Computed values

Crystal, Symmetry, Case, Method, Result
In4AuPdSr2, Amm2, "(010) surface plane, In4AuPdSr2 termination above In4AuPdSr2", r²SCAN, change in distance of the outermost Pd atoms from the slab midplane on relaxation -0.20 angstrom; change in distance of the outermost Au atoms from the slab midplane on relaxation -0.13 angstrom; change in distance of the outermost In atoms from the slab midplane on relaxation 0.05 angstrom; change in distance of the outermost Sr atoms from the slab midplane on relaxation -0.04 angstrom
ordered Mg0.5Zn0.5Se, Pmn2_1, "(010) surface plane, ZnSe termination above MgSe", r2SCAN+rVV10, change in distance of the outermost Zn atoms from the slab midplane on relaxation -0.50 angstrom; change in distance of the outermost Se atoms from the slab midplane on relaxation 0.14 angstrom
NaAu2, Fd-3m, "(110) surface, ending in half a plane of Au over NaAu", r²SCAN, change in distance of the outermost Au atoms from the slab midplane on relaxation -0.19 angstrom
CoCa2TeO6, P2_1/c, "(010) surface plane, O termination above O", r2SCAN+U, change in distance of the outermost O atoms from the slab midplane on relaxation -0.13 angstrom
FeB-type YCu, Pnma, "(001) surface, ending in YCu over YCu", r²SCAN, change in distance of the outermost Cu atoms from the slab midplane on relaxation -0.18 angstrom; change in distance of the outermost Y atoms from the slab midplane on relaxation -0.11 angstrom
Chevrel phase Mo6CaS8, -, "(10-11) surface plane, a half layer of Ca termination above S", r²SCAN, change in distance of the outermost Ca atoms from the slab midplane on relaxation -1.20 angstrom
Sc6GeTe5, C2/m, "(10-1) surface plane, Sc termination above Sc4GeTe5", r²SCAN, change in distance of the outermost Sc atoms from the slab midplane on relaxation -0.53 angstrom
AlW3, Pm-3n, "(100) surface plane, a half layer of W termination above W2Al", r²SCAN, change in distance of the outermost W atoms from the slab midplane on relaxation -0.17 angstrom
NiBaF4, Cmc2_1, "(110) surface plane, F termination above Ba", r2SCAN+U, change in distance of the outermost F atoms from the slab midplane on relaxation -0.20 angstrom
cubic Laves phase Pt2Ca, -, "(111) surface plane, a half layer of Pt termination above Ca", r²SCAN, change in distance of the outermost Pt atoms from the slab midplane on relaxation -0.06 angstrom
AlNa3P2, Ibam, "(010) surface plane, Na termination above P", r²SCAN, change in distance of the outermost Na atoms from the slab midplane on relaxation -0.16 angstrom
CaIr2O6, Pnma, "(110) surface, ending in O over O, O and O", r²SCAN, change in distance of the outermost O atoms from the slab midplane on relaxation 0.66 angstrom
Pr4Na2O2Cl9, P2_1/m, "(10-1) surface plane, 2 Cl termination above Cl", r²SCAN, change in distance of the outermost Cl atoms from the slab midplane on relaxation 0.13 angstrom
GaLaOS2, Pbcm, "(111) surface plane, GaS2 termination above O", r²SCAN, change in distance of the outermost Ga atoms from the slab midplane on relaxation -0.03 angstrom
WCrF6, R-3, "(10-14) surface plane, F termination above F and CrWF2", r2SCAN+U, change in distance of the outermost F atoms from the slab midplane on relaxation -0.20 angstrom
SnPdPt2, P4/mmm, "(100) surface plane, a half layer of PtPd termination above PtSn", r²SCAN, change in distance of the outermost Pt atoms from the slab midplane on relaxation -0.30 angstrom; change in distance of the outermost Pd atoms from the slab midplane on relaxation -0.23 angstrom